DFT results

At the DFT-r2SCAN level, In7PdSb8 (space group Cm) (close pair) shows a calculated energy gap between occupied and unoccupied states of 0.000 eV.
At the DFT-r2SCAN level, neutral Te_Se (3-fold site) in Ge3SSeTe (space group P1) (supercell size: 36 atoms, reference: pure elements) shows a formation energy of 0.33 eV.
At the DFT-HSE06 level, the (001) surface of BaCdS2 (space group Pnma) (13.8 Å film) shows a calculated smallest direct gap of 3.033 eV.
According to N12, a neutral Cu-on-Pt antisite in WPt2Cu (space group P4/mmm) (32-atom cell, from the pure elements) (remark: doubtful: it includes the strain energy of another functional's geometry) has a formation energy of 0.91 eV.